{"formula": "W", "sg": "Im-3m", "case": "suspended 0.6 nm diameter [110]-oriented nanowire, periodic cell containing 8 atoms", "xc": "RPBE on rescaled r²SCAN geometries", "max. site magnetic moment [μB]": 0.14, "lowest signed atom-resolved magnetic moment (positive along the largest moment) [μB]": 0.01, "sum of local magnetic moments per 8-atom cell [μB]": 0.60}
{"formula": "Ru", "sg": "P63/mmc", "case": "free-standing 1.88 nm thick (10-10) film, 16 atomic layers, both faces Ru-terminated and cut 0.78 Å above the next layer", "xc": "RPBE on rescaled r²SCAN geometries", "remark": "functionals differ widely on its moments", "max. site magnetic moment [μB]": 0.25, "lowest signed atom-resolved magnetic moment (positive along the largest moment) [μB]": -0.01, "sum of local magnetic moments per 16-atom cell [μB]": 0.64}
{"formula": "Si", "sg": "Fd-3m", "case": "(111) cleavage through a layer of substitutional S on Si sites, S areal density 1.95 nm⁻², i.e. 1 per 4 in-plane primitive cells, uncharged cell, interlayer spacing 2.36 Å at the cut", "xc": "r²SCAN", "largest magnetic moment on any atom after rigid separation by 1.4 Å [μB]": 0.20, "largest magnetic moment on any atom after rigid separation by 2.2 Å [μB]": 0.26, "largest site magnetic moment with the two halves moved rigidly far apart [μB]": 0.26}
{"formula": "NbAs", "sg": "I41md", "case": "free-standing 2.36 nm thick (001) film, 16 atomic layers, unlike faces with the top one Nb-terminated", "xc": "RPBE on rescaled r²SCAN geometries", "max. site magnetic moment [μB]": 1.03, "lowest signed atom-resolved magnetic moment (positive along the largest moment) [μB]": -0.03, "sum of local magnetic moments per 16-atom cell [μB]": 1.05}